DFT results

## Ga2TeSe (R3m), +3% biaxial strain in the (0001) plane
rev-vdW-DF2 results
energy relative to the unstrained structure: 11.77 meV per atom
average in-plane normal stress (+ tensile, − compressive): 2.310 GPa

## monoclinic Pb6S5 (lead sulfide) (#12), under biaxial strain of +1% in the (001) plane
PET-OMAD-S (machine-learned potential) results
energy relative to the unstrained structure: 0.735 meV per atom
average in-plane normal stress (+ tensile, − compressive): 0.429 GPa

## hexagonal CsScS2 (cesium scandium sulfide) (#194), under uniaxial strain of -1.5% in the [1-100] direction
rVV10 results
energy relative to the unstrained structure: 1.339 meV per atom
uniaxial stress (+ tensile, − compressive): -1.101 GPa

## zinc blende CdTe, under uniaxial strain of -0.8% in the [110] direction
PBEsol+D3 results
energy relative to the unstrained structure: 0.253 meV per atom
uniaxial stress (+ tensile, − compressive): -0.309 GPa

## wurtzite SiGe (P63mc), +1.2% shear strain between [11-20] and [0001]
r²SCAN results
energy relative to the unstrained structure: 0.486 meV per atom
σ_shear: 0.609 GPa

## tetragonal LiAgGa2S4 (lithium silver gallium sulfide) (#121), biaxially strained by +2.4% in the (001) plane, cell otherwise fixed
LDA results
energy relative to the unstrained structure: 9.866 meV per atom
average in-plane normal stress (+ tensile, − compressive): 3.170 GPa

## trigonal In4Al2AsSb5 (#156), under biaxial strain of +2% in the (0001) plane
LDA results
energy relative to the unstrained structure: 8.017 meV per atom
average in-plane normal stress (+ tensile, − compressive): 1.989 GPa

## tetragonal In2GaAlN4 (indium gallium aluminum nitride) (#111), under biaxial strain of -3% in the (001) plane
r²SCAN results
energy relative to the unstrained structure: 16.82 meV per atom
average in-plane normal stress (+ tensile, − compressive): -6.939 GPa